Simulation summary

1. (101̄0) Ti₃Nb₃Bi₂ surface (R32), 8.7 Å slab: DFT-r2SCAN (remark: doubtful: it includes the strain energy of another functional's geometry) surface energy per unit area 1.49 J/m^2
2. 2H β-gallium selenide, two-dimensional (2D) nanosheet, layer number N = 1: PBE+D3(BJ) formation enthalpy -0.50 eV per atom